First-principles data

compound & symmetry & case & functional & energy of substitution [eV] \\
\hline
HfTiSi$_{2}$ & P2$_{1}$/m, no. 11 & Nb$_{\mathrm{Hf}}$, site fraction 1/8 & DFT-PBE & 0.33 \\